Calculated properties

Q: What does r2SCAN give for C_O-H complex near the a-Al2O3/a-InGa3Zn2O8 interface (distance from interface 1 into the amorphous InGa3Zn2O8: 5.9 Å) (remark: one site in one model; one charge is only metastable; the glass itself may hold the carrier; the passivant doesn't stay bonded at the defect; includes a wider rearrangement of the stack; an unsure charge correction; the same calculation in HSE06 missed its lab check)?
A: The defect level (+5/+1) above E_V of a-InGa3Zn2O8 is 2.16 eV.

Task: estimate the HSE06 result for an O vacancy whose neighbors include 2 N in place of 2 O, near the interface of a-HfO2 on a-In3GaZn2O8 (distance from interface 1 into the amorphous HfO2: 0.1 Å) (remark: one site in one model; involves a charge at which two N have bonded as N2 or its anion; the defect moves or rebonds away from this site).
Answer: spin-only total magnetic moment of the supercell, charge state +6 0.00 Bohr magnetons

Q: What does ωB97M-V//ωB97X-D3(BJ) give for the splitting of a free MoF5(NiPr2) molecule into neutral MoF4(NiPr2) and F fragments (remark: not checked against measurements)?
A: The dissociation energy at 0 K is 3.16 eV.

Q: What does r2SCAN give for an O atom (bonded to 4 In; 2.54 Å from the defect) at an O vacancy holding two H (charge +2; as one H on metal and a hydroxyl; the missing O was bonded to 1 In and 2 Zn; nearest metals Zn at 1.9 Å, Zn at 2.0 Å, In at 2.2 Å, Zn at 2.7 Å and Zn at 3.1 Å) in amorphous multicomponent oxide with In, Ga and Zn cations in a mole ratio of 5:1:6 (remark: not checked against measurements; a learned potential made the glass; without the cell's charged background, about 0.2 eV higher per unit of positive charge; with the core hole its sign may differ)?
A: The initial-state O 1s core-level binding energy shift relative to the O average in the defect-free film is 0.12 eV and the O 1s binding energy shift in the initial-state approximation, relative to the same atom without the defect is 0.08 eV.

Q: What does r2SCAN give for an O atom (bonded to 3 Ga; 3.85 Å from the defect) at interstitial H (charge +1; as a hydroxyl; nearest metals Ga at 2.4 Å, Zn at 2.6 Å, Ga at 2.6 Å, Zn at 3.1 Å and Ga at 3.1 Å) in amorphous Ga-Zn oxide (Ga:Zn = 5:1) (remark: not checked against measurements; a learned potential made the glass; includes a lasting rearrangement of the glass; without the cell's charged background, about 0.2 eV higher per unit of positive charge; with the core hole its sign may differ)?
A: The initial-state O 1s core-level binding energy shift relative to the O average in the defect-free film is 0.51 eV and the O 1s binding energy shift in the initial-state approximation, relative to the same atom without the defect is 0.16 eV.

Q: What does r2SCAN+rVV10 give for the reaction Hf-O + NH3 → Hf-NH2 + H-O of one molecule with one Hf-O bond in amorphous phase of La2Hf2O7 (lowest value found among bonds of this type) (remark: barely checked against measurements; a learned potential made the glass; probably about 0.2 eV too low, to judge by coupled cluster on molecules; the search is unsure in glasses with a metal; the attacked bond doesn't fully break; a higher saddle may lie on the way)?
A: The E_TS (vs. free gas + empty glass) is 0.68 eV.

Q: What does r2SCAN+rVV10 give for rocksalt-structured AlN with 25% of its cation sites taken by Zn and 25% by Sn (fully relaxed, single Al24Zn12Sn12N48 SQS) (remark: not checked against measurements)?
A: The a lattice parameter is 4.270 Å.

Q: What does ωB97M-V/C-PCM//B3LYP-D4 give for the Si-N bond-breaking reaction in wet etching of silicon nitride by aqueous H3PO4 plus H3O⁺ (cluster model Si(OH)2F-NHSiH3) (3 more waters included explicitly, 1 mol dm⁻³ etchant with its components already associated, proceeds associatively) (remark: this method missed its lab check; ωB97M-V's Si-N barriers are far below those from measured etch rates)?
A: The free energy of activation ΔG_act (25 °C, max. rise from reactants or any prior minimum) is 29.4 kJ mol⁻¹ and the per-bond log10 TST rate (rate in s⁻¹) for 1 M preassociated etchant at T = 25 °C is 7.6.

Q: What does LAK ΔSCF on r2SCAN geometries give for an O atom (neighbours In at 2.07 Å (which has 5 O), In at 2.10 Å (5 O), In at 2.12 Å (6 O), Zn at 2.19 Å (4 O)) in amorphous oxide of In and Zn in the atomic ratio 5:1 (quenched structure 4, no defects) (remark: not checked against measurements; a learned potential made the glass)?
A: The ΔBE(O 1s) relative to the O mean in the defect-free film is 0.40 eV.

Q: What does HSE06-D3//r2SCAN+rVV10 give for Ru(EtCp)2 adsorbed on fluorinated anatase TiO2(101), with 5.2 terminal F and 5.2 bridging F per nm² (undissociated, 0.86 molecules/nm²) (remark: not checked against measurements; the program warned about an electronic state; the gap nearly closes, so it's sensitive to the cell and method)?
A: The energy of adsorption, negative when adsorption is favorable is -1.01 eV.

Q: What does RPBE on rescaled r2SCAN geometries give for cleavage along the (100) plane of tantalum phosphide [I4_1md] (NbAs-type structure, a cut that shares one atomic plane's atoms between the two sides, with Ta and P outermost on both sides) (remark: not checked against measurements; the clean faces are a reconstruction, which may need heat to form)?
A: The Griffith work of fracture after relaxation in a 1×1 in-plane cell (both fracture surfaces together) is 4.33 J/m².

Task: estimate the rev-vdW-DF2 result for Zn in place of one Ni atom 5.2 Å below the ferromagnetic Ni(100) surface (remark: this method missed its lab check on pure metals).
Answer: Zn_Ni defect formation energy (μ_Zn from solid Zn, μ_Ni from ferromagnetic bulk Ni) -0.45 eV

Task: estimate the transition-state theory on HSE06-D3(BJ)//r2SCAN+rVV10 result for the reaction N-SiH2(NH2)* + NH3 → N-SiH(NH2)2* + H2 (co-reactant's ligand exchange; following N-H* + SiH2(NEt2)2 → N-SiH2(NEt2)* + HNEt2 and then N-SiH2(NEt2)* + NH3 → N-SiH2(NH2)* + HNEt2; the grafted Si is bonded to one NH of the surface) on β-Si3N4(0001) terminated with 6.0 NH2 and 6.0 NH groups per nm² (1.50 nm² supercell) (remark: r2SCAN+rVV10 missed its lab check on barriers).
Answer: log10(k/s⁻¹) from the adsorbed state at 300 °C -2.0 and log10(k/s⁻¹) from the adsorbed state at 400 °C 0.0

Task: estimate the HSE06-D3(BJ)//r2SCAN+rVV10 result for the ligand transfer F* + AlCl(CH3)2 → Cl* + AlF(CH3)2, which hands Cl to a top In atom (originally bonded to 6 F; already with 1 Cl in place of as many F) on (01-12) facet of InF3 (1.17 nm² surface cell) (remark: r2SCAN+rVV10 missed its lab check on barriers; a barrierless path may exist; a higher saddle may lie on the way; a lower path may exist; other bonds change too; the barrier may be largely the molecule's release from another site).
Answer: E_a from the adsorbed state 1.34 eV, transition-state energy relative to the separated reactants -0.82 eV and reverse barrier height referenced to the adsorbed products 1.67 eV

Task: estimate the PBEsol result for the type-B ledge (close-packed, with a triangular microfacet as its riser) on the (111)-oriented surface of cobalt [Fm-3m] (7-fold coordinated Co atom (neighbors within 2.94 Å) on the stepped (775) surface with 13.4 Å wide terraces and unreconstructed single-layer steps).
Answer: displacement u_⊥ from the bulk lattice site (normal to the vicinal plane, positive outwards) -0.11 Å, average bond length change relative to bulk -2.1 %, occupied d-band center relative to the Fermi level -2.00 eV and atomic moment μ_at 1.80 Bohr magnetons

Q: What does r2SCAN give for interstitial N at the C-core 90° Lomer dislocation in silicon carbide [F-43m] (Burgers vector 1/2⟨110⟩, line along ⟨110⟩, glide plane (001), core structure: 5/7 ring, one defect per 12.3 Å of line) (remark: the crystal between the cell's cores is strongly sheared)?
A: The distance between nitrogen and its closest atom in the bulk, charge +1 is 1.32 Å, the Löwdin charge of N in the bulk, charge state +1 is -0.62 e and the Hirshfeld moment on the N atom in the bulk crystal (q = +1) is 0.11 Bohr magnetons.